| crystal | case | method | remark | reaction energy relative to isolated adsorbed species, without coadsorbate interactions [eV] |
|---|---|---|---|---|
| N₂H₄* decomposition to 2 NH₂* on the (111) surface of iridium already carrying 1.9 cyclopentadienyl (Cp) groups per square nanometer | 1.61 nm² cell | optB88-vdW//rev-vdW-DF2 | not checked against measurements; the layer rearranges into a lower form than its reference; the layer has a lower arrangement that the search missed | -0.88 |